Calculated properties

r2SCAN+rVV10 shifted to the HSE06 gap run on C14H9F3N4O [P-1] finished: refractive index at long wavelengths = 1.82, electronic permittivity = 3.33, refractive index at 589 nm = 1.90, birefringence at long wavelengths = 0.597, birefringence at 589 nm = 0.711, Abbe number = 13
r2SCAN+rVV10 run on C5H9NO2PbS [P21] finished: energy of formation = -0.4 eV per atom